Simulation summary

When monoclinic Ba5CrN5 [C2/m, No. 12] is calculated with r2SCAN+rVV10, the volumetric mass density is 5.00 g cm⁻³ and the E_coh is 4.52 eV/atom.